First-principles data

Within ωB97M-V/SMD//B3LYP-D4, H$_{3}$O⁺-assisted hydrolytic Si–C bond rupture in aqueous medium (Si(OH)F$_{2}$-CH$_{2}$SiH$_{3}$ cluster for SiC or SiCO) (3 additional explicit H₂O, etchant at 1 mol L⁻¹, associative reaction path) (remark: this method missed its lab check; probably too high, as the hydronium must stay beside the bond) is found to have a Gibbs energy of the reactant complex relative to the separated reactants (25 °C) of 33.4 kJ/mol, a Gibbs energy of the first transition state relative to the separated reactants (Si-O forms, 25 °C) of 59.7 kJ/mol, a Gibbs energy of the second transition state relative to the separated reactants (Si-C breaks and 3 H transfers, 25 °C) of 188.3 kJ/mol and a Gibbs energy of the product complex relative to the separated reactants (25 °C) of -32.7 kJ/mol. Within DFT-PBEsol, zirconium-on-aluminum-site plus aluminum monovacancy pair in Al$_{3}$Zr$_{4}$ in P6/mmm, #191 (remark: the same calculation in r2SCAN missed its lab check on diffusion in compounds) is found to have a migration barrier (in the basal plane) of 2.02 eV, an activation energy of diffusion, formation plus migration (in the basal plane, stoichiometric crystal at 300 °C) of 4.57 eV and a migration barrier counted from the lowest metastable state on its path (in the basal plane) of 1.16 eV. Within HSE06 on r2SCAN geometries, an O atom (bonded to 1 In, 1 Ga and 2 Zn; to 1 Ga and 2 Zn without the defect; 3.91 Å from the defect) at interstitial H (charge -1; as H on metal; nearest metals Zn at 1.7 Å, Ga at 1.8 Å, Ga at 3.0 Å, Zn at 3.3 Å and Ga at 3.3 Å) in InGaZnO$_{4}$ (amorphous, quench rate = 3 K/ps) (remark: such values missed their lab check; a learned potential made the glass; usually not the lowest form at this charge; includes a lasting rearrangement of the glass) is found to have a quadrupole coupling C_Q of ¹⁷O of 3.02 MHz. The mean line of the regular O atoms inside the amorphous HfO2 in a stack of HfO$_{2}$ on (0001)-oriented GaN was studied in r2SCAN ΔSCF on HSE06 geometries (remark: one small model of the interface), where its core-level O 1s binding energy (from the valence band maximum of GaN, calibrated to one measured line) equals 528.85 eV. Within r2SCAN+rVV10, a C atom (in C2H5Al; bonded to 3 H and Al) of the adsorbed product of the step O-AlMe2* + H → O-AlMe(CH2)* + H2 (earlier: AlMe3 monomer binds at O-H and loses Me as CH4) on α-cristobalite SiO2(101) with 4.9 single silanols per nm² (coverage 0.61 per nm²) (remark: the product may have lower forms) is found to have a shortest bond length C-H of 1.09 Å, a longest bond length C-H of 1.10 Å, a bond length C-Al of 1.96 Å and a height above the adsorbate-free surface's top heavy atom of 1.9 Å. The removal of one surface atom as HfF4(g) on hydroxylated ($\bar{1}$11) surface of monoclinic HfO$_{2}$ (2.3 μ1-OH and 2.3 bridging OH per nm²) with 6.1 HF per nm² adsorbed (1.31 nm² slab cell) was studied in HSE06//r2SCAN+rVV10 (remark: not checked against measurements; a rebuilt layer, which a real surface needn't reach; an upper bound), where its removal energy (at the easiest site found, with any ligands taken from the surface) equals 5.44 eV. Within r2SCAN on r2SCAN+rVV10 geometries, a Cl atom (bonded to Si, and to Al of the surface) of intact adsorbed SiMe3Cl on clean AlN(10$\bar{1}$0) (coverage = 1.08/nm2) (remark: at best metastable, as a reacted form is lower) is found to have a Bader charge of Cl (ground state) of -0.82 e, a Bader charge of Cl (with the core hole, counting its charge) of -0.08 e and an adsorbate's gain of Bader electrons with the core hole (which overstates the charge transfer) of 0.13. F hopping between interstitial positions in Mo in Im$\bar{3}$m, #229 (at the highest-energy saddle point for 3D diffusion, F coordinated by 5 Mo) was studied in DFT-r2SCAN, where its shortest F-Mo distance equals 1.99 Å, its distance of F from the nearest ideal Mo site equals 1.63 Å and its length of F's hop equals 1.12 Å. Within r2SCAN+rVV10, a vanadium substituent on the W sublattice of unsupported monolayer 2H-WS$_{2}$ (remark: such values missed their lab check) is found to have a transition level above valence band (0/-1) of 0.63 eV, a transition level below conduction band (0/-1) of 1.35 eV and a transition level relative to the vacuum level (0/-1) of -5.33 eV. OH/bixbyite-In$_{2}$O$_{3}$(111) (clean surface) (adsorbed as the whole molecule, 0.56 per square nanometre) was studied in HSE06-D3//r2SCAN+rVV10 (remark: not checked against measurements), where its adsorption energy (negative if bound) equals -1.57 eV. HfIrSn in P$\bar{6}$2m, #189 (DFT-r2SCAN optimised crystal structure) was studied in PBEsol + Boltzmann transport with a constant mean free path (remark: the same calculation in r2SCAN missed its lab check; so anisotropic that a polycrystal's value can lie far from the mean; numerically unsure, as it hardly conducts in one direction), where its apparent carrier density from the size of the mean Hall coefficient at 295 K equals 0.193 ×10²² cm⁻³. The Sc$_{\mathrm{i}}$ defect in Si (charge +2, spin 1/2, about C3v symmetry, nucleus: Si with 4 Si at 2.36 Å, 4.53 Å from the atom with the most spin, mean of 3 alike) was studied in DFT-HSE06 (remark: the isotropic part lacks core polarization), where its isotropic ²⁹Si hyperfine coupling a equals -18.6 MHz and its axial ²⁹Si hyperfine coupling b (A∥ = a + 2b) equals -0.47 MHz. Within r2SCAN ΔSCF on r2SCAN+rVV10 geometries, a surface O atom (bonded to 2 H and Zr; donating an H bond to O; 0.5 Å above the adsorbate-free surface's top heavy atom) beside reacted EtCOOH (split into C3H5O2 (on Zr) and H (on O)) on hydroxylated monoclinic ZrO2(-111), with 4.5 bridging OH per nm² (coverage 0.75 per nm²) (remark: its lab check passed, but had no case like this; other products may be lower) is found to have a core-level O 1s binding energy (from the vacuum level of the adsorbate-free surface, calibrated to one measured line) of 537.58 eV, a core-level O 1s binding-energy shift (relative to the substrate's own line) of 2.92 eV, an initial-state part of the O 1s shift (relative to the substrate's own line) of 1.22 eV and a final-state (screening) part of the O 1s shift (relative to the substrate's own line) of 1.70 eV. The Mo$_{\mathrm{Al}}$ defect in AlNi in Pm$\bar{3}$m, #221 was studied in DFT-r2SCAN, where its relaxation volume (216-site supercell) equals 4.8 Å³, its distance from the defect atom to the nearest Ni atom equals 2.49 Å and its Bader charge of the Mo defect atom equals 0.46 e. the gas-phase reaction Si(CH3)3(OCH3) + cyclo[OSiH2OSiH2OSiH2OSiH2] → Si(CH3)3(OSiH2OSiH2OSiH2OSiH2OCH3) (second reactant: a molecular model of a siloxane ring of four Si; surface modeled: silica) was studied in ωB97M-V//ωB97X-D3(BJ) (remark: not checked against measurements), where its activation enthalpy at 298 K (from separated reactants, singlet path) equals 94.8 kJ/mol. Within r2SCAN + T-matrix and Boltzmann transport, Sr on C's site in 3C-SiC in F-43m (charge +4, no free-carrier scattering, 1e20 defects/cm³) (remark: this method missed its lab check on dopants that give free carriers; rough, as an atom is too loosely held to be harmonic) is found to have a mean phonon-defect scattering rate from the mass change alone (2 THz) of 0.57 ns⁻¹, a mean phonon-defect scattering rate from the mass change alone (3 THz) of 4.0 ns⁻¹, a mean phonon-defect scattering rate from the mass change alone (4 THz) of 22 ns⁻¹, a mean phonon-defect scattering rate from the mass change alone (6 THz) of 320 ns⁻¹, a mean phonon-defect scattering rate from the mass change alone (8 THz) of 100 ns⁻¹ and a mean phonon-defect scattering rate from the mass change alone (12 THz) of 66 ns⁻¹. The reaction Y-O + HF → Y-F + H-O of one molecule with one Y-O bond in Y$_{2}$Si$_{2}$O$_{7}$ with an amorphous structure (at one representative 2.19 Å Y–O bond, attacked Y coordinated by 7 O, leaving O by 1 Si and 2 Y at 97° and 123° to that bond) was studied in PBE0-D3(BJ) on r2SCAN+rVV10 geometries (remark: the same calculation in r2SCAN+rVV10 missed its lab check on reaction energies; a learned potential made the glass; other bonds change too; the search is unsure in glasses with a metal; the molecule falls apart with no barrier; the attacked bond doesn't fully break), where its reaction energy (from the free gas and the empty glass, negative if favourable) equals -0.38 eV. Within DFT (LDA), calcium- and titanium-codoped wurtzite Al$_{0.67}$Sc$_{0.33}$N, with 2.08% and 2.08% of cation sites occupied, respectively (0 GPa, Al$_{30}$Sc$_{16}$TiCaN$_{48}$ quasirandom supercell, single configuration) (remark: the same calculation in HSE06 missed its lab check) is found to have a calculated band gap (counting any defect levels) of 2.9 eV. Within r2SCAN ΔSCF on r2SCAN+rVV10 geometries, an N atom (bonded to 2 C and Sn; one of 4 alike) of gaseous tetrakis(ethylmethylamido)tin (Sn(NEtMe)4) (free molecule) is found to have a core-level N 1s binding energy (from the vacuum level, calibrated to one measured line) of 403.12 eV, a core-level N 1s binding-energy shift (relative to N bonded to 3 H in gaseous NH3) of -2.40 eV, an initial-state part of the N 1s shift (relative to N bonded to 3 H in gaseous NH3) of -0.01 eV and a final-state (screening) part of the N 1s shift (relative to N bonded to 3 H in gaseous NH3) of -2.39 eV. The reaction Mg (adatom) + Al (top layer) → Mg (top layer) + Al (adatom) (an adatom's exchange into the top layer) on AlN(11$\bar{2}$0) clean surface (in-plane supercell area 1.07 nm²) was studied in HSE06-D3(BJ)//r2SCAN+rVV10 (remark: not checked against measurements), where its activation barrier equals 1.69 eV and its reverse barrier equals 1.04 eV. Within r2SCAN-D4//ωB97X-D3(BJ), the gas-phase dissociation SeBr2 → SeBr + Br (remark: not checked against measurements) is found to have a bond dissociation energy at 0 K of 2.06 eV. Within DFT-r2SCAN, F on N's site next to Sn on Ga's site in wurtzite GaN in P63mc (charge +1) is found to have a Bader charge of Ga (one atom 2.2 Å from the defect's centre) of 1.59 e, a Bader charge of Ga (mean over 2 atoms 2.3 Å from the defect's centre) of 1.62 e, a Bader charge of N (mean over 4 atoms 3.1 Å from the defect's centre) of -1.60 e, a Bader charge of N (mean over 4 atoms 3.2 Å from the defect's centre) of -1.60 e, a Bader charge of Ga (one atom 3.2 Å from the defect's centre) of 1.62 e and a Bader charge of N (mean over 2 atoms 3.4 Å from the defect's centre) of -1.61 e. Ag-doped Σ5 (310)[001] symmetric tilt grain boundary in fcc Cu (replacing Cu, 1.24 solute atoms per nm²) was studied in r2SCAN + Landauer transport (remark: this method missed its lab check on pure metals' clean boundaries), where its specific resistance added to the clean boundary's equals 0.005 fΩ m², its specific resistance equals 0.159 fΩ m², its mean electron reflection probability equals 15.4 % and its Landauer conductance per area equals 0.9686 ×10¹⁵ S/m². Within DD-PBE0, interstitial O in amorphous Ga2O3 (at a site where it rests at charge 0 as a peroxide ion, with O bonded to Ga at 1.93 Å, Ga at 1.96 Å, and O bonded to Ga at 2.03 Å, Ga at 2.12 Å) (remark: a learned potential made the glass; not checked against measurements, and a related check on crystals missed; one site in one model) is found to have a transition level below conduction band (0/-2) of 2.30 eV and a transition level above valence band (0/-2) of 2.43 eV. the intermediate in the aqueous oxidation of the Si-Si bond of SiH2(OH)-SiH2BH3⁻ (a cluster model of boron-doped silicon) by peracetic acid (3 further explicit waters, etchant at 1 mol/L, multistep oxidation; at this point: adduct) was studied in ωB97M-V/SMD//B3LYP-D4, where its Si-Si Wiberg bond order (bond to the leaving group) equals 0.95, its intrinsic atomic orbital charge on the central Si equals 0.75 e and its intrinsic atomic orbital charge on the leaving Si equals 0.33 e. Within ωB97M-V without VV10//ωB97X-D3(BJ), gaseous H2CN (name: methaniminyl radical) is found to have a dipole moment of 2.51 D. Within DFT-r2SCAN, diffusion of the Cu vacancy along the metastable form of the Σ5 (310)[001] symmetric tilt grain boundary in θ-CuAl2 (remark: not checked against measurements; metastable, as the host can rebuild around the defect) is found to have a migration barrier (along [001]) of 0.70 eV, a migration barrier (along [1-30]) of 1.53 eV, a migration barrier in the easiest direction minus the bulk's of -0.14 eV and a migration barrier in the easiest direction minus the bulk's, plus the segregation energy of -0.51 eV. Within ωB97M-V//ωB97X-D3(BJ), gas-phase LaCl$_{3}$(C$_{2}$H$_{4}$) fragmentation yielding LaCl$_{3}$ and C$_{2}$H$_{4}$ (remark: not checked against measurements) is found to have a bond dissociation energy at 0 K of 0.68 eV. Within r2SCAN+rVV10, an antiparallel bilayer of ZrS2 on H-MoTe2 sliding from AbA BaC to AbA CbA stacking (sites labeled bottom to top, uppercase for anions and lowercase for cations, strained to the same lattice parameter) (remark: not checked against measurements; rough, as the gap is nearly or fully closed) is found to have a change in the electrostatic potential step (vacuum above minus below) of -30.1 mV, a switchable 2D polarization (half the magnitude of the change in the vertical dipole per area) of 0.133 pC/m, an interlayer binding energy (in AbA CbA stacking) of 19.95 meV/Å², a sliding barrier (out of AbA CbA stacking) of 22.50 meV per unit cell, a sliding barrier per area (out of AbA CbA stacking) of 2.002 meV/Å² and a sliding barrier (out of AbA BaC stacking) of 8.57 meV per unit cell. the gas-phase dissociation of the loosely bound CH$_{2}$BrI⁻ complex into CH$_{2}$I⁻ and Br was studied in ωB97M-V//ωB97X-D3(BJ) (remark: not checked against measurements), where its dissociation energy at 0 K equals 2.70 eV. the aqueous cleavage of the Si-N bond of Si(SiH3)2(NH2)-NHSiH3 (a cluster model of silicon-rich nitride) by acid hydrolysis with H3O⁺ (3 further explicit waters, etchant at 1 mol/L, associative path) was studied in ωB97M-V/SMD//B3LYP-D4 (remark: this method missed its lab check; no saddle was found, so a constrained structure stands in for it), where its Gibbs energy of the third transition state relative to the separated reactants (Si-N breaks, 25 °C) equals -15.8 kJ/mol. Within r2SCAN+rVV10, the reaction Si-O + NH3 → Si-NH2 + H-O of one molecule with one Si-O bond in SiCO glass without hydrogen (carbon content 9 at.%, represented by Si$_{42}$C$_{10}$O$_{64}$) (before the molecule approaches to attack Si with 4 O neighbours, at one 1.67 Å bond chosen for a low-lying transition state, the departing O joined to 2 Si at 158° to the bond) (remark: the glass is a bond-switching model) is found to have a Bader charge of the attacked Si of 3.26 e and a Bader charge of the leaving O of -1.63 e.